First-principles data

Crystal; System; Theory; Remark; Energy of mixing from Zn2PI and Zn2PCl as such sheets [meV/atom]
ClI2P3Zn6; freestanding sheet; LDA; doubtful: it includes the strain energy of another functional's geometry; -11.11